crystal  space group  case  measured  functional  remark  result
Al2NP  Cm  (010) surface, 3.5 Å film  -  LDA  doubtful: it includes the strain energy of another functional's geometry  surface energy γ 0.90 J/m^2
MgInBr3  Pnma  (001) surface, 15.1 Å film  -  HSE06@PBE  -  ionisation energy 6.15 eV
Zr2N2O  C2/m  (0 1 0) surface, 4.3 Å film  -  r2SCAN+D3(BJ)-ATM  -  electron affinity 2.20 eV
scandium molybdenum carbide (ScMoC2)  P6_3/mmc  (11-20) surface, 7.8 Å film  -  r2SCAN+rVV10  -  electron work function 3.74 eV
cesium copper gold iodide (Cs2CuAuI6)  I4/mmm  (1 0 0) surface, 4.0 Å film  -  PBEsol  -  surface energy γ 0.14 J/m^2
silver copper titanium sulfide (AgCu2TiS4)  I-42m  point defect Cl_S, 1 in 16  -  r2SCAN+rVV10+SOC  doubtful: it includes the strain energy of another functional's geometry  energy of substitution -1.04 eV
Ru2IrCo4 intermetallic  R3m  (11-20) surface, 3.9 Å film  -  PBEsol  -  surface energy γ 2.97 J/m^2
Zn2SeTe  P-4m2  point defect Sb_Se, 1 in 8  -  r²SCAN  -  energy of substitution 2.25 eV
scheelite LuPO4  -  point defect V_O^{0}, 24-atom cell  undoped LuPO4 (I41/amd): band gap = 8.27 eV (approximate)  HSE06  -  calculated largest eigenvalue gap in the neighborhood of the Fermi level 5.469 eV; calculated energy separation between the highest filled and lowest empty states 5.469 eV
MgMn2Cl6  C2/m  neutral Cl vacancy (next to 2 Mg and 1 Mn), 36-atom cell  -  r2SCAN+rVV10  not the ground state; doubtful: the run may have ended in a false, metastable or unconverged electronic or spin state  average outward movement of the atoms coordinating the defect site 0.349 angstrom; largest displacement of a host atom 0.516 angstrom
AuSbTe  C2/m  -  -  r²SCAN  -  bulk modulus 28 GPa
hafnium zirconium gallium oxide (Hf3Zr3Ga2O2)  Cm  -  -  SevenNet-l3i5 (machine-learned potential)  doubtful: it relaxed to a cell whose proportions differ from the given one's by over 8%  Zr3GaO–Hf3GaO mixing energy (Cmcm endmembers as reference) 7.660 meV per atom
Pt3Si  Pnma  Zn substituting for Pt (site 2 of 2), 1 in 24  -  r2SCAN+rVV10  -  average DOS within approximately ±0.4 eV of the Fermi level 0.313 states/eV per atom
bismuth aluminum oxide (Bi2Al4O9)  Pbam  -  -  SevenNet-0+D3(BJ) (machine-learned potential)  -  formation energy -2.54 eV atom⁻¹
Ge3PO4F3  P1  point defect F_i^{0}, 33-atom cell  -  PBEsol+D3(BJ)  -  calculated energy separation between the highest filled and lowest empty states 0.691 eV
Sb2Te2SeS  P-1  -  -  r²SCAN  doubtful: this method may have relaxed the cell to another structure than the given one  formation energy -0.16 eV atom⁻¹
Ru5AuGa6  Immm  neutral Au-on-Ru antisite (site 2 of 3), 24-atom cell  -  rev-vdW-DF2  -  average DOS within approximately ±0.4 eV of the Fermi level 0.277 states/eV per atom
indium tin telluride (InSn2Te3)  P-3m1  (11-20) surface, 8.8 Å film  -  MS1  doubtful: it includes the strain energy of another functional's geometry  surface energy γ 0.24 J/m^2
Fe4CoNi11 intermetallic  P4/mmm  -  -  LDA  -  average DOS within approximately ±0.4 eV of the Fermi level 0.975 states/eV per atom; spin polarisation in the vicinity of the Fermi level -51.09 %; maximum spin magnetic moment on a single atom 2.733 Bohr magnetons
indium niobium oxide (InNbO4)  P2/c  point defect Fe_In, 1 in 4  -  HSE06  -  length of lattice vector a 4.790 angstrom; b lattice parameter 5.759 angstrom; unit-cell edge length c 5.101 angstrom; average bond length at the dopant site (6 nearest neighbors) 2.068 angstrom; per-atom volume change ΔV/V0 -2.384 %
AgIn6Bi intermetallic  P4/mmm  -  -  HSE06  -  cell volume per atom 26.2 Å³/atom
δ-TiH2  Fm-3m  (1 1 1) surface, 12.6 Å film  -  r²SCAN  -  z_max − z_min of the slab's atomic positions 11.98 angstrom; separation of the closest pair of atoms 1.893 angstrom
TaPt2SSe5  P3m1  point defect V_Pt^{0} (next to 3 S and 3 Se), 36-atom cell  -  rev-vdW-DF2  -  average DOS within approximately ±0.4 eV of the Fermi level 0.466 states/eV per atom
Ir2Ni5Ga intermetallic  Fmmm  (1 1 0) surface, 10.4 Å film  -  PBEsol  -  average distance from each atom to its closest neighbor 2.501 angstrom; z_max − z_min of the slab's atomic positions 8.590 angstrom; separation of the closest pair of atoms 2.476 angstrom
MgPd2Cu intermetallic  Fm-3m  (1 1 0) surface, 6.4 Å film  -  PBEsol  -  surface energy γ 1.51 J/m^2
WRu2Ga intermetallic  P4/mmm  point defect Al_Ga, 1 in 8  -  r2SCAN+SOC  -  average DOS within approximately ±0.4 eV of the Fermi level 0.579 states/eV per atom
Sc6PtSe5  C2/m  (010) surface, 17.2 Å film  -  EV93  -  electron work function 2.63 eV
La2Ni2Sn intermetallic  P4/mbm  -  -  HSE06  -  average DOS within approximately ±0.2 eV of the Fermi level 0.496 states/eV per atom
PtPdNi2SiGe3  Pm  -  -  MACE-MPA-0 (machine-learned potential)  -  cell volume per atom 14.7 Å³/atom
BeCd3TeSe3  R3m  -  -  PBEsol  -  longitudinal sound velocity vl (polycrystalline) 3.779 km s⁻¹; transverse sound velocity vt of the polycrystalline aggregate 1.865 km s⁻¹; Debye characteristic temperature from elastic data 209.5 K
barium platinum bismuth oxide (BaPtBiO6)  P312  -  -  LAK  -  average DOS within approximately ±0.4 eV of the Fermi level 0.624 states/eV per atom
Al3As2Sb  P1  point defect Sn_Al (site 4 of 6), 1 in 12  -  HSE06  doubtful: it includes the strain energy of another functional's geometry  energy of substitution 1.77 eV